Computed values

crystal & symmetry & method & K0 [GPa] \\
\hline
Ba3CaMgSi2N6 & Cc & DFT (r2SCAN) & 78 \\